Simulation summary

We ran r2SCAN on an O atom (bonded to 2 Ga and 1 Zn at 1.84 to 1.99 Å) in a-Ga-Zn-O (cation ratio Ga:Zn = 5:1) (no defects, quench #4) (remark: such values missed their lab check; a learned potential made the glass) and found that its quadrupole coupling C_Q of ¹⁷O is 6.14 MHz and its field-gradient asymmetry η is 0.37.
When Ru_Cu at the Al-terminated θ-CuAl$_{2}$(001)/O-terminated α-quartz SiO$_{2}$(0001) coincidence interface (on the most loosely packed Cu site, 1.08 nm²/solute, 3:5 matched surface cells, rotated 15°, SiO$_{2}$ strained by 3.5%/-0.4%) is calculated with r2SCAN (remark: not checked against measurements; an idealized interface, with no sites tried inside the SiO2; the partner has distorted), the segregation energy from a substitutional site in bulk CuAl2 (negative if bound) is -0.72 eV.
When reacted BuPO3H2 (bonded to the surface, from which Cl came loose) on Si(100)-(2×1), with one Cl on each dimer atom (coverage 0.42 per nm²) is calculated with r2SCAN on r2SCAN+rVV10 geometries (remark: other products may be lower), the shift of the vacuum level by the adsorbate (relative to the adsorbate-free surface) is -0.59 eV.
We ran PBEsol on an Au$_\text{i}$ center in zircon (ZrSiO$_{4}$) (in the energetically most favorable arrangement on its migration route) (remark: not checked against measurements) and found that its lowest principal value of the elastic dipole (positive if it expands the crystal) (charge +1, Fermi level at the valence band top) is 12.1 eV, its middle principal value of the elastic dipole (positive if it expands the crystal) (charge +1, Fermi level at the valence band top) is 18.6 eV and its highest principal value of the elastic dipole (positive if it expands the crystal) (charge +1, Fermi level at the valence band top) is 22.1 eV.